Calculated properties

We ran PBE0-D3(BJ) on r²SCAN+rVV10 geometries on the reaction Si-F + HBr → Si-Br + HF of one molecule with one Si-F bond in Si₃₆F₈O₆₈ model of FSG (SiOF) containing 7 atom % F (one 1.58 Å bond sampled as typical, leaving F initially bonded to 1 Si, attacked Si lying 1.58 Å from its F neighbour and 1.60, 1.62 and 1.62 Å from its three O neighbours) (remark: not checked against measurements; the glass is a bond-switching model) and found that its pre-reactive complex energy relative to the separated reactants (free molecule and empty glass) is -0.41 eV.
When the reaction Cl* + SiH4 → H* + SiH3Cl on Si(100)-(2×1):Cl with one Cl per dimer atom (A = 1.18 nm², P = 10 Pa) is calculated with transition-state theory on rev-vdW-DF2//r²SCAN+rVV10 (remark: this method missed its lab check on sticking probabilities), the Arrhenius parameter E_a for the rate constant from the adsorbed state at 250 °C is 1.48 eV, the log10 of the rate constant from the adsorbed state in s⁻¹ at 250 °C is -3.8, the log10 of the backward rate constant (s⁻¹) at 250 °C is 0.6 and the log10 of the fraction of impinging molecules that react at 250 °C is -16.6.
When the reaction Ta(NMe2)5 → Ta(NMe2)4* + NMe2* (Ta(NMe2)5 = pentakis(dimethylamido)tantalum) at a full inhibitor layer of acetylacetone (enol) (bound by Hacac → C5H7O2* + ½ H2; 2.7 per nm²), less one molecule per cell, on bare W(110) (1.48 nm² cell) is calculated with rev-vdW-DF2//r²SCAN+rVV10 (remark: not checked against measurements; a product has no bond to the surface, and might desorb), the E(adsorbed products) − E(separated reactants) is -0.80 eV.
When B_Ti in γ-TiAl(110) (Al termination, site depth 4.2 Å) (indices given with respect to the four-atom unit cell) is calculated with rev-vdW-DF2 (remark: this method missed its lab check on pure metals), the formation energy of substitutional B at the Ti site relative to BH₃(g) − 3/2 H₂(g) and Ti(s) is 0.63 eV.
When Y impurity replacing Hf at the 180° DW on (100) in the polar o-phase (Pca2_1) of Hf₀.₅Zr₀.₅O₂ (with the tetragonal pattern reversed and the polar layers in register, cations ordered in planes that alternate along c, charge -1, defect at (0, 0, 0) of the non-polar parent's cell, one defect per 51 Å² of wall, wall moving with oxygen crossing the cation plane) is calculated with PBEsol on r²SCAN+rVV10 geometries (remark: not checked against measurements), the clean-wall barrier for an equal wall area is 0.116 eV.
We ran HSE06 on Ta_Si in zinc-blende Ge₀.₅Si₀.₅ (remark: spin-orbit coupling matters here, and is left out; less sure for a partly filled d or f shell) and found that its (+/0) CTL above the VBM is 0.42 eV, its donor ionization energy (+/0) is 0.68 eV, its acceptor ionization energy (0/−) is 0.76 eV and its (0/−) CTL below the CBM is 0.33 eV.
We ran rev-vdW-DF2 on CH₃CH(a) → CH₃(a) + CH(a) on the ruthenium (0001) surface (remark: this method missed its lab check) and found that its activation energy from the adsorbed reactant is 0.92 eV.
We ran ωB97M-V//ωB97X-D3(BJ) on the gas-phase dissociation B(CF3)2⁺ (rearranged) → B(CF3) + CF3⁺ (remark: not checked against measurements) and found that its dissociation energy at 0 K is 6.66 eV.
When Os_Zr in monoclinic ZrO₂ (P2₁/c) (N↑ − N↓ equivalent to 2 μB at q = +2 and 3 μB at q = +1) is calculated with r²SCAN (remark: a lower electronic state was found; the carrier changes its orbital on the way; such barriers missed their lab check, and real ones can be far lower), the Marcus barrier for electron capture in charge state +2 is 0.69 eV.
We ran harmonic transition-state theory on r²SCAN+rVV10//rev-vdW-DF2 on H₂(ads) → 2 H(ads) on Ir(111) with 7.8 preadsorbed F atoms per nm² (A = 1.03 nm²) (remark: the same calculation in rev-vdW-DF2 missed its lab check on clean surfaces' barriers) and found that its log₁₀(k_−1/s⁻¹), reverse step, per site with θ = 1 for each reacting adsorbate, T = 300 °C is 11.5 and its log₁₀ of the reaction probability per gas-surface collision at 300 °C, without blocking by the layer is 0.0.
We ran RPBE//rev-vdW-DF2 on Rh(C2H4)2Cp adsorbed on Rh(111) precovered with 1.9 (Cp) per nm² (A = 1.57 nm²) (remark: the same calculation in rev-vdW-DF2 missed its lab check on clean surfaces) and found that its formation energy (against Rh(C2H4)2Cp(g)) is 0.99 eV and its ΔE_ads relative to the clean surface (positive = weaker adsorption) is 0.72 eV.
When an interstitial O₂ molecule in a-InGaZnO of composition In:Ga:Zn = 1:1:4 (E_C − E_F = 0 eV, reference: O₂(g)) is calculated with r²SCAN (remark: a learned potential made the glass; not checked against measurements, and a related check on crystals missed; without dispersion), the standard deviation among sites neighboring voids of the formation energy of the defect with charge 0 is 0.28 eV, the standard deviation among sites neighboring voids of the formation energy of the defect with charge -1 is 0.29 eV and the standard deviation among sites neighboring voids of the formation energy of the defect with charge -2 is 0.24 eV.
When Ti on Hf's site in HfO2 (Pca21) (net spin 1 μB at charge -1 and 2 μB at charge -2) is calculated with HSE06, the (−/2−) CTL above the VBM is 5.21 eV and the (−/2−) CTL below the CBM is 0.88 eV.
When an O atom (bonded to 3 In at 2.06 to 2.12 Å) in InGaZnO₄ (amorphous, quench rate = 270 K/ps) (pristine, quenched model 6) is calculated with LAK on r²SCAN geometries (remark: such values missed their lab check; a learned potential made the glass), the ¹⁷O QCC (C_Q) is 3.69 MHz.
When Zn on Si's site in 4H-SiC (P63mc) (4H polytype, hexagonal (h) Si site, charge -2, no free-carrier scattering, 1e20 defects/cm³) is calculated with PBEsol (partly with r²SCAN force constants) + T-matrix and Boltzmann transport (remark: the same calculation in r2SCAN missed its lab check on dopants that give free carriers; the defect's scattering is probably a little low; from a small supercell, whose images affect the defect strongly), the 300 K lattice thermal conductivity k_⊥c is 199 W/m·K and the lattice contribution to the thermal conductivity in the c direction at 300 K is 177 W/m·K.
When the reaction HfCl4 → HfCl3* + Cl* (dissociative adsorption) on bare amorphous Al2O3 (1.11 nm² cell) is calculated with r²SCAN+rVV10 (remark: one patch of a glass that a learned potential made), the zero-point energy correction to the activation barrier from the adsorbed state is 0.01 eV, the zero-point correction to E_TS − E(separated reactants) is 0.03 eV, the zero-point energy correction to the adsorption energy before reaction is 0.02 eV and the zero-point correction to the reaction energy (from the separated reactants to the product) is 0.03 eV.
We ran rev-vdW-DF2 on gaseous AlI3, the monomer of Al2I6 (from the crystal with space group P21/c, 2 formula units per primitive cell) and found that its permanent dipole moment is 0.01 D and its lowest harmonic frequency ω_min is 61 cm-1.
When Si on Ga's site next to a vacancy of N in wurtzite GaN (P63mc) (net spin 1 μB at charge +3 and 0 μB at charge +2, in a metastable form at charge +3) is calculated with HSE06 + one-dimensional multiphonon theory (remark: one charge is never the lowest (negative U); the pair isn't bound at some charges; from an extrapolated curve; other routes probably dominate; such values missed their lab check badly, and real capture can be far faster), the σ_n(T = 300 K) for direct multiphonon capture of an electron at a defect of charge +3 is 1.6e-24 cm², the σ_n(T = 450 K) for direct multiphonon capture of an electron at a defect of charge +3 is 1.3e-22 cm² and the nonradiative electron capture coefficient at 300 K, direct multiphonon emission, for a center initially in charge state +3 is 4.2e-17 cm³/s.
When AlCl adsorbed on the Mo(321) surface is calculated with detailed balance with unit sticking on RPBE//rev-vdW-DF2 (remark: the same calculation in rev-vdW-DF2 missed its lab check on binding energies), the log₁₀ of the desorption rate coefficient in s⁻¹ at 200 °C is -14.9, the log₁₀ of the desorption rate coefficient in s⁻¹ at 300 °C is -9.5 and the log₁₀ of the desorption rate coefficient in s⁻¹ at 400 °C is -5.8.
When a C atom (in CH3; bonded to 3 H, and to Si of the surface) of reacted ZnMe2 (split into CH3Zn (on Co) and CH3 (on Si)) on uncovered (111) face of CoSi₂ with a terminal silicon–cobalt–silicon trilayer (adsorbed at an areal density of 0.91/nm²) is calculated with r²SCAN ΔSCF on r²SCAN+rVV10 geometries (remark: its lab check passed, but had no case like this; other products may be lower), the C 1s core-electron binding energy (CEBE) from E_F on a scale anchored to one measured line is 283.16 eV.
We ran r²SCAN on an O atom (bonded to 3 Ga; 2.71 Å from the defect) at an O vacancy holding one H (charge -1; as H on metal; the missing O was bonded to 2 Ga and 1 Zn; nearest metals Zn at 1.6 Å, Ga at 1.8 Å, Zn at 3.0 Å, Ga at 3.2 Å and Zn at 3.3 Å) in amorphous GaZnO_x (Ga/Zn = 1/2) (remark: such values missed their lab check; a learned potential made the glass; metals trap two of the electrons, and in HSE06 such forms are almost never as stable as charge +1) and found that its ¹⁷O QCC (C_Q) is 4.96 MHz and its electric field gradient asymmetry parameter is 0.54.
We ran ωB97M-V//ωB97X-D3(BJ) on the gas-phase dissociative electron attachment e⁻ + GeCl2(NHMe2) → GeCl(NHMe2)⁻ (as loosely held pieces) + Cl (remark: not checked against measurements) and found that its thermochemical reaction threshold ΔE(0 K) is 3.67 eV.
We ran DD-r²SCAN on As_Ga in monoclinic Ga₂O₃ (charge-state-specific ground-state geometry) (remark: not checked against measurements) and found that its minimum principal component of the elastic dipole tensor, charge state +2, Fermi level at the valence band maximum (positive for expansion) is 0.1 eV, its intermediate principal component of the defect elastic dipole in charge state +2, Fermi energy at the valence-band maximum, positive for a defect that expands the host is 0.7 eV and its highest elastic dipole principal value for the defect with charge +2, Fermi level at the top of the valence band (expansion positive) is 2.7 eV.
We ran r²SCAN on Znᵢ in zinc-blende GaAs (F-43m) (in the energetically most favorable arrangement on its migration route) (remark: this method missed its lab check) and found that its elastic dipole P at charge +2, Fermi level at the valence band maximum, with P_ij = P δ_ij (positive for expansion of the host) is 8.5 eV.